Computed values

PBEsol run on β-Si3N4(0001) with 6.0 NH2 and 6.0 NH per nm², band of the Hf-N stretch of NH2 bonded to Hf (mixed with the motion of the slab's own bonds; the higher in wavenumber of 2 such; one mode per cell) at the reacting site before the step N-HfCl(NH2)2* + NH3 → N-Hf(NH2)3* + HCl (earlier: HfCl4 binds at N-H and loses Cl as HCl, then NH3 replaces the grafted group's Cl with NH2, releasing HCl (twice)), 1.5 nm² cell (remark: not checked against measurements; less sure, as it couples to atoms that were held; rough, from few k-points) finished: infrared intensity (per cell, summed over both in-plane directions) = 77 km/mol
PBEsol run on (101) surface of α-cristobalite SiO2 with 4.9 Q³ silanols/nm², band of the O-H stretch of OH bonded to Si (one mode per cell) at the reacting site after the step O-H* + SiH2I2 → O-SiH2I* + HI, 1.6 nm² cell (remark: not checked against measurements; the product may have lower forms) finished: infrared intensity (per cell, field normal to the surface) = 37 km/mol
r²SCAN+rVV10 run on hydroxylated α-Al2O3(0001) (15.3 bridging OH/nm²), band of the bend of OH bonded to two Al (mixed with the bend of CH bonded to two C; the 4th highest in wavenumber of 4 such; one mode per cell) at the reacting site after the step O-H* + Hf(MeCp)2Me(OMe) → O-Hf(MeCp)2(OMe)* + CH4, 1.4 nm² cell (remark: not checked against measurements; the product may have lower forms; less sure, as it couples to atoms that were held) finished: infrared intensity (per cell, field normal to the surface) = 0.3 km/mol
rev-vdW-DF2 run on otherwise hydrogen-covered silicon (110) face, band of the umbrella of SiH3 bonded to Ge (mixed with the umbrella of SiH3 bonded to Si; one mode per cell) at the reacting site after the step Si2H6(g) → SiH3* + SiH3* (at two bonded surface atoms (bare Si and bare Ge)), 1.3 nm² cell (remark: not checked against measurements; the product may have lower forms) finished: infrared intensity (per cell, field normal to the surface) = 5.5 km/mol
rev-vdW-DF2 run on bare molybdenum (110) substrate, band of the antisymmetric Mo-C stretch of C bonded to three Mo, O and W (the highest in wavenumber of 3 such; one mode per cell) at the reacting site after the step W(CO)6 → W(CO)5* + CO*, 1.1 nm² cell (remark: not checked against measurements; the product may have lower forms) finished: infrared intensity (per cell, field normal to the surface) = 1.0 km/mol
r²SCAN+rVV10 run on hydroxylated m-ZrO2(001) surface at a bridging OH coverage of 7.5 nm⁻², band of the O-H stretch of weakly hydrogen-bonded OH bonded to two Zr (one mode per cell) at the reacting site after the step O-H* + MoO2Cl2 → O-MoO2Cl* + HCl, 1.1 nm² cell (remark: not checked against measurements; the product may have lower forms) finished: infrared intensity (per cell, field normal to the surface) = 36 km/mol
r²SCAN+rVV10 run on bare ruthenium (0001) substrate, band of the symmetric N-C stretch of CH3 bonded to N (one mode per cell) at the reacting site before the step NMe2* → NMe* + CH3* (earlier: NMe2 is adsorbed alone), 1.0 nm² cell (remark: not checked against measurements) finished: infrared intensity (per cell, field normal to the surface) = 5.9 km/mol
PBEsol run on 4H-SiC(0001):H (1 H per top Si), band of the symmetric N-C stretch of CH3 bonded to N (mixed with the rock of CH3 bonded to N; 3 modes per cell) at the reacting site after the step Si-H* + Hf(NMe2)4 → Si-Hf(NMe2)3* + HNMe2, 1.0 nm² cell (remark: not checked against measurements; the product may have lower forms) finished: infrared intensity (per cell, field normal to the surface) = 12 km/mol
PBEsol run on amorphous HfO2 with a surface OH density of 6.7 nm⁻², band of the Hf-O stretch of O bonded to two Hf (mixed with the Hf-O stretch of OH bonded to two Hf; one mode per cell) at the reacting site before the step O-H* + O-HfCl3* → (O)2HfCl2* + HCl (earlier: HfCl4 binds at O-H and loses Cl as HCl), 1.2 nm² cell (remark: not checked against measurements; one small patch, and a learned potential made the glass; less sure, as it couples to atoms that were held) finished: infrared intensity (per cell, field normal to the surface) = 2.4 km/mol
PBEsol run on hydroxylated wurtzite ZnO(0001) surface at a bridging OH coverage of 5.6 nm⁻², band of the O-H stretch of weakly hydrogen-bonded OH bonded to three Zn (one mode per cell) at the reacting site after the step O-H* + SiMe3(NMe2) → O-SiMe3* + HNMe2, 1.1 nm² cell (remark: not checked against measurements; the slab has an unscreened polarization field; the product may have lower forms; rough, from few k-points) finished: infrared intensity (per cell, summed over both in-plane directions) = 41 km/mol
PBEsol run on amorphous InGaZnO4 with a surface OH density of 6.9 nm⁻², band of the O-H stretch of OH bonded to Ga and In (one mode per cell) at the reacting site after the step O-H* + O-SiH2(NHtBu)* → (O)2SiH2* + tBuNH2 (earlier: SiH2(NHtBu)2 binds at O-H and loses NHtBu as tBuNH2), 1.2 nm² cell (remark: not checked against measurements; one small patch, and a learned potential made the glass; the product may have lower forms) finished: infrared intensity (per cell, field normal to the surface) = 13 km/mol
PBEsol run on clean p(2×2)-reconstructed Ge(100) surface with asymmetric dimers, band of the antisymmetric Si-C stretch of CH3 bonded to Si (mixed with the rock of CH3 bonded to Si; one mode per cell) at the reacting site after the step SiMe3(NMe2) → SiMe3* + NMe2*, 1.3 nm² cell (remark: not checked against measurements; the product may have lower forms) finished: infrared intensity (per cell, field normal to the surface) = 0.0 km/mol
r²SCAN+rVV10 run on W(110), with half a layer of O in threefold hollows (2×1), band of the Hf-Cl stretch of Cl bonded to Hf and W (mixed with the W-O stretch of O bonded to Hf and two W; one mode per cell) at the reacting site after the step HfCl4 → HfCl3* + Cl*, 1.1 nm² cell (remark: not checked against measurements; the product may have lower forms) finished: infrared intensity (per cell, field normal to the surface) = 2.1 km/mol